Simulation summary

Task: estimate the DFT-PBE result for a neutral Cu-on-Al antisite defect (CuAl) in NiCuAl₂ (space group P4/mmm) (32-atom simulation cell).
Answer: DOS within ~0.4 eV of EF 0.276 states/eV per atom

Q: What does DFT (r2SCAN) give for N-site O (ON) (next to 6 Sc) in ordered Sc₀.₈In₀.₂N (space group C2/m) (site fraction 1/15)?
A: The substitution energy E_sub is -2.62 eV.